DFT results

gaseous Mn(SiH3)(CO)4, name: tetracarbonyl(silyl)manganese by ωB97X-D3(BJ) => Mn Hirshfeld charge 0.02 e, silyl group charge (Hirshfeld) -0.10 e, minimum Hirshfeld charge on a single CO ligand 0.01 e, highest net charge on an individual carbonyl ligand from Hirshfeld population analysis 0.03 e